Crystal  Symmetry  Case  Theory  Remark  Result
hydroxylated (0001) surface of α-Al2O3 with a bridging OH density of 15.3 nm⁻²  -  Ga atom (in C2H6Ga; bonded to 2 C, and to 2 O of the surface) of the adsorbed product of the step O-H* + GaMe3 → O-GaMe2* + CH4, coverage 0.73 per nm²  HSE06 ΔSCF on r2SCAN+rVV10 geometries  not checked against measurements; the product may have lower forms  Ga 2p3/2 binding energy shift relative to Ga bonded to 3 C in gas-phase trimethylgallium -1.82 eV
P in place of one Co atom in the top plane of the ferromagnetic Co(0001) surface  -  -  rev-vdW-DF2  this method missed its lab check on pure metals  formation energy of substitutional P on the Co site relative to PH3(g) − 3/2 H2(g) and ferromagnetic Co(s) -1.91 eV; seg. energy (ref. like site at depth 4.0 Å, negative favors this site) -1.03 eV
H2O2 + Ge(GeH3)4 reaction yielding H2O + Ge(GeH3)3(OGeH3) in water  -  undissociated molecules at 1 mol/L in pure water, no explicit solvent  PBE0-D3(BJ)/SMD//B3LYP-D4  checked against only a few measurements  change in Gibbs energy on reaction at 25 °C -312.3 kJ/mol
the aqueous half-reaction [MoO2Cl2(H2O)2] + H⁺ + e⁻ ⇌ [MoOCl2(OH)(H2O)2]  -  -  ωB97M-V/SMD//B3LYP-D4 with 12 explicit outer waters  the method's mean absolute error on like measurements is 0.19 V  standard reduction potential vs. SHE 0.70 V
a-In-Ga-O (cation ratio In:Ga = 3:1)  -  O atom (bonded to 2 In and 2 Ga; 3.79 Å from the defect) at interstitial H (charge -1; as a hydroxyl; nearest metals Ga at 2.5 Å, Ga at 2.5 Å, In at 2.5 Å, In at 2.6 Å and In at 2.7 Å)  r2SCAN  such values missed their lab check; a learned potential made the glass; metals trap two of the electrons, and in HSE06 such forms are almost never as stable as charge +1  C_Q (e²qQ/h) of ¹⁷O -2.99 MHz; asymmetry parameter η of the electric field gradient tensor 0.80
amorphous InGaZnO4 of low density (5.24 g/cm³)  -  12 O atoms (those within 4 Å of the defect) at an O vacancy (charge 0; the missing O was bonded to 1 Ga and 2 Zn; nearest metals Ga at 1.6 Å, Zn at 1.7 Å, Zn at 2.1 Å, Zn at 2.9 Å and Ga at 3.0 Å)  r2SCAN  not checked against measurements; a learned potential made the glass; includes a lasting rearrangement of the glass  average initial-state O 1s core-level binding energy shift relative to the same atoms in the defect-free structure 0.04 eV
wurtzite AlN  P63mc  Si on Al's site next to a vacancy of Al, in its lowest form at each charge  DD-r2SCAN  not checked against measurements  ε(1-/2-) − E_v 3.06 eV; pressure coefficient of the (-1/-2) charge transition level with respect to the valence band edge 5 meV/GPa; pressure coefficient of the energy separation from the (-1/-2) level up to the CBM 39 meV/GPa
amorphous Ga-Zn oxide (Ga:Zn = 1:1)  -  Zn atom (bonded to 4 O; 2.88 Å from the defect) at an O vacancy (charge 0; the missing O was bonded to 2 Ga and 2 Zn; nearest metals Ga at 1.4 Å, Ga at 1.6 Å, Zn at 2.3 Å, Zn at 2.8 Å and Zn at 2.9 Å)  r2SCAN  such values missed their lab check; a learned potential made the glass  C_Q (e²qQ/h) of ⁶⁷Zn 28.7 MHz; asymmetry parameter η of the electric field gradient tensor 0.85
phosphorus-doped 4H-SiC (P6_3mc) containing 1.0×10²¹ cm⁻³ of substitutional P_Si (2.08% of that sublattice)  -  periodic array of neutral dopants, site beside 4 C (quasi-cubic), at the undoped r2SCAN lattice, site symmetry 3m, no spin-orbit coupling  LAK on r2SCAN geometries  not checked against measurements; another form is close in energy, and other methods may prefer it  folding-corrected band slope dE/dk at the Fermi surface relative to the undoped band's 0.98; spectral weight of the unfolded band at the Fermi surface 97 %; P band character at E_F 4.3 %; percentage contribution of the replaced atom to the undoped band at the Fermi level 1.3 %
a-HfO2 (6.7 OH/nm²)  -  reaction O-H* + HfCp2Me2 → O-Hf(C5H5)2Me* + CH4 (HfCp2Me2 = bis(cyclopentadienyl)dimethylhafnium) at a full inhibitor layer of acetylacetone (enol) (bound by Hacac + OH* → C5H7O2* + H2O; 3.3 per nm²), 1.19 nm² cell  ωB97M-V//r2SCAN+rVV10  not checked against measurements; a spectator ligand has slipped on or left its metal; a surface atom is drawn up, over an unknown barrier; one patch of a glass that a learned potential made  reaction energy to the adsorbed products, relative to the separated reactants 0.28 eV
gas-phase electron-impact dissociative ionization NFBr + e⁻ → Br⁺ + NF + 2e⁻  -  -  PBE0-D3(BJ)//ωB97X-D3(BJ)  not checked against measurements  thermochemical reaction threshold ΔE(0 K) 13.29 eV
β-Si3N4(0001) bearing 6.0 NH2 groups and 6.0 NH groups per nm²  -  reaction N-AlEt2* + NH3 → N-AlEt(NH2)* + C2H6 (co-reactant's ligand exchange; following N-H* + AlEt3 → N-AlEt2* + C2H6; the grafted Al is bonded to one N and two NH2 of the surface), 1.50 nm² cell  RPBE//r2SCAN+rVV10  not checked against measurements  E_ads of the unreacted molecule (negative = bound) 0.00 eV; net reaction energy including product desorption, from separated reactants to separated products -1.14 eV; E_rxn at the most stable site found (separated products vs. separated reactants) -1.44 eV; reaction energy ΔE, separated reactants → adsorbed products (before desorption) -1.02 eV; E_des of the gaseous product -0.13 eV
Ru(0001), with a quarter layer of O in hcp hollows (2×2)  -  C atom (in C7H9; bonded to 2 H and 2 C) of the adsorbed product of the step Ru(EtCp)2 → Ru(EtCp)* + EtCp*, coverage 0.99 per nm²  PBEsol ΔSCF on r2SCAN+rVV10 geometries  its lab check passed, but had no case like this; the product may have lower forms  Fermi-referenced C 1s XPS binding energy calibrated to a single measured peak 284.80 eV
RuCl2(CO)⁻ + CO dissociation channel of gas-phase RuCl2(CO)2⁻  -  -  ωB97M-V//ωB97X-D3(BJ)  not checked against measurements  reaction energy for dissociation at 0 K 1.49 eV
self-trapped holes (a peroxide at charge +2) in amorphous In-Ga-Zn oxide (In:Ga:Zn = 1:2:1)  -  on atoms within a few Å of an O site at the top of the valence band, originally bonded to Ga at 1.92 Å, Zn at 1.92 Å, Zn at 1.95 Å, In at 2.41 Å  HSE06 (relaxed in HSE06)  a learned potential made the glass; not checked against measurements, and a related check on crystals missed; one site in one model; includes a lasting rearrangement of the glass  E_c − ε(2+/1+) 1.11 eV; E_c − ε(1+/0) 1.66 eV; ε(2+/1+) − E_v 1.50 eV; ε(1+/0) − E_v 0.94 eV
Au  Fm-3m  Ge migration by the vacancy mechanism, path: the lowest for long-range travel, on Au's site, paired with a vacancy of Au  PBEsol  a rival form or path lies close; this method missed its lab check  migration volume (positive if pressure raises the barrier) 2.0 Å³; dE_m/dε for in-plane biaxial strain, (111) plane (ε > 0 in tension, min. over orientations) -44 meV/%; dE_m/dε for in-plane biaxial strain, (111) plane (ε > 0 in tension, max. over orientations) 30 meV/%; minimum strain derivative of the migration barrier over orientations, uniaxial stress along [100] (tensile strain positive) -41 meV/%; max. dE_m/dε over orientations (uniaxial stress ∥ [100], tensile ε > 0) 18 meV/%